CeYAg4In2 (P4/mmm) by r²SCAN (remark: doubtful: it includes the strain energy of another functional's geometry) -> mixing enthalpy with respect to Fm-3m CeAg2In and Fm-3m YAg2In 4.465 meV per atom